| formula | symmetry | theory | remark | energy of formation [eV/atom] |
|---|---|---|---|---|
| ScWB$_{2}$ | Amm2 | PET-OMat-S (machine-learned potential) | - | -0.55 |
| ZrNb$_{3}$O$_{6}$ | R$\bar{3}$ | LDA | doubtful: it includes the strain energy of another functional's geometry | -3.11 |
| CaRhF$_{6}$ | R$\bar{3}$ | HSE06 | doubtful: it includes the strain energy of another functional's geometry | -2.60 |
| Mg4Sn3GeP8 | P1 | TPSS | doubtful: it includes the strain energy of another functional's geometry | -0.36 |
| Hf$_{3}$MoC$_{4}$ | I4/mmm | r2SCAN | - | -0.83 |
| monoclinic Cs2SrSnGeSe4 | Cm | SevenNet-0 (machine-learned potential) | - | -1.07 |
| NiReS$_{4}$ | Cmmm | RPA@r²SCAN | - | -0.22 |
| La$_{2}$Pt$_{2}$Pd$_{2}$P$_{3}$ | I$\bar{4}$m2 | r2SCAN | - | -1.27 |
| C$_{56}$H$_{62}$Sn$_{2}$ | P$\bar{1}$ | SCAN+rVV10 | doubtful: it includes the strain energy of another functional's geometry | -0.04 |
| VZn$_{5}$Ag$_{2}$ | I4/mmm | HSE06 | doubtful: it includes the strain energy of another functional's geometry | -0.05 |
| Ta$_{6}$CuC$_{3}$S$_{6}$ | C2/m | LDA | doubtful: it includes the strain energy of another functional's geometry | -1.01 |
| Cd$_{3}$ZnSe$_{3}$Te | Pmm2 | WC | doubtful: it includes the strain energy of another functional's geometry | -0.52 |